formula & space group & functional & bulk modulus [GPa] \\
\hline
V$_{6}$IrGe & Pm$\bar{3}$ & r²SCAN & 224 \\